DFT results

According to DFT-r2SCAN, hexagonal CSi3Ti5 [P6_3/mcm, hexagonal] has a G-modulus of 118 GPa and a modulus of elasticity of 285 GPa.

According to DFT-PBEsol, Zr6MnCo12ZnAl6 [R-3] has a G-modulus of 83 GPa and a modulus of elasticity of 214 GPa.